First-principles data

According to r2SCAN+rVV10, a (010)-oriented surface of MoTeSe (Pnnm) has a γ_surf of 0.19 J/m^2.

At the DFT (r2SCAN) level, a (210)-oriented surface of cubic chromium nitride shows a γ_surf of 2.46 J/m^2.